Calculations on CaIn2O4 (Fd-3m) with MACE-MPA-0 (machine-learned potential) yield a compression modulus of 111 GPa. With r²SCAN, we obtain for L12 TiAl3 (Pm-3m) a unit-cell parameter a of 3.954 Å, a volumetric mass density of 3.461 g/cm³, an average nearest-neighbor distance ⟨d_NN⟩ of 2.796 Å, a distance from aluminum to the closest atom in its first coordination shell of 2.796 Å and a longest Al bond length in the first coordination shell of 2.796 Å. Measurements on it find a = 4.001 Å (metastable L1_2, AuCu3 type, made by mechanical alloying). Measurements on TiAl3 (I4/mmm) find a density of 3.36 g/cm³. With rev-vdW-DF2, we obtain for Hf2SnS4Te2 (P3m1) (-1.6% biaxial strain in the (0001) plane) a computed energy gap of 0.00 eV. Calculations on Ag2CuIn2 (C2/m) (-1.5% biaxial strain in the (010) plane) with LDA yield a computed energy gap of 0.00 eV. With GGA-PBEsol, we obtain for V2NbC2 (R-3m) an atomic volume of 10.9 A^3/atom. With MS0, we obtain for Xe (xenon) (Fmmm) a computed energy gap of 6.96 eV. Experimentally, Xe (solid, Fm-3m) has a band gap of 9.3 eV (55 K). With LDA, we obtain for SnCuRhTi (F-43m) (remark: doubtful: the gap is so narrow that the bands may be crossed or inverted) a computed direct band gap of 1.025 eV. Calculations on Sb4Se3Te3 (R-3m) with r2SCAN+rVV10 (remark: doubtful: it includes the strain energy of another functional's geometry) yield a ΔE_f of -0.20 eV per atom.